First-principles data

Calculations on one Cs atom on free-standing graphene with a four-atom hole (one C and its three neighbours) whose 6 rim atoms each carry one H with rev-vdW-DF2 on r2SCAN+rVV10 geometries (remark: not checked against measurements) yield a permeation barrier across the sheet, referenced to the landing site of 2.99 eV.
With rev-vdW-DF2, we obtain for CH₂C(CH)CH₂ adsorbate on the silicon-terminated (112) face of tetragonal-phase WSi₂ a net charge of the adsorbed species by Bader analysis of -1.75 e, an adsorption-induced work function shift Δφ for a surface area of 1.24 nm² per adsorbate of -0.35 eV and a wavenumber of the stiffest harmonic adsorbate mode of 3068 cm^-1.